DFT-r2SCAN run on Na2Al2SnO6 [P-31m] finished: computed E_gap = 4.60 eV